DFT results

[HSE06] SrPd4Bi2, (001) film, about 11 Å thick (on the ordered crystal's own axes), with Sb for the outermost Bi: work function = 3.96 eV
[r²SCAN+SOC] Mo₂WNb₃ in Cmmm, orthorhombic, (100) facet, 4.5 Å film (remark: doubtful: the cells may differ in a second way, such as a distortion that only some of them made, so their differences needn't come from the stated change): work function = 4.38 eV
[HSEsol] Ti2Ta in P6/mmm, (10-11) surface, 4.5 Å film (remark: doubtful: a label or description may not fit the structure that was computed): work function = 4.56 eV
[r²SCAN] BiIn₂Sr in Pmmn, orthorhombic, (100) facet, 9.7 Å film: work function = 3.53 eV